We ran r²SCAN+rVV10 on a single palladium adatom on a bare InP(110) surface (remark: the adatom is metastable, as it's lower once it enters or rearranges the surface; it lies within the top layers, so is no ordinary adatom) and found that its d_min(adatom–P) at the lowest-energy adsorption site is 2.36 Å, its height above the topmost atom of the clean surface at the most stable adsorption site is -0.53 Å, its Bader charge at the most stable site is -0.23 e and its adatom local spin magnetic moment, magnitude, by Hirshfeld analysis at the energetically most favourable site is 0.00 Bohr magnetons.